* VO [Pmmn], double counting: following, kelvin: 600: r2SCAN+DMFT at 600 K, paramagnetic paramagnet's gap by DMFT 2.5 eV, paramagnet's largest lasting local moment along one axis by DMFT 2.86 μB, largest instantaneous local moment along one axis by DMFT 2.94 μB